DFT results

K2NaNb3O9 [#156] by DFT-PBEsol (remark: doubtful: it includes the strain energy of another functional's geometry) → KNbO3–NaNbO3 mixing energy (R3m endmembers as reference) 1.251 meV/atom